First-principles data

An inhibitor layer of 1-octanethiol (bound by OctSH + OH* → C8H17S* + H2O) on amorphous HfO2 with 6.7 OH per nm² (1.19 nm² cell) was studied in HSE06-D3(BJ)//r²SCAN+rVV10 (remark: r2SCAN+rVV10 missed its lab check on layers' densities and losses; one patch of a glass that a learned potential made), where its reaction energy per added molecule from 0 to 0.8 per nm² equals -0.98 eV.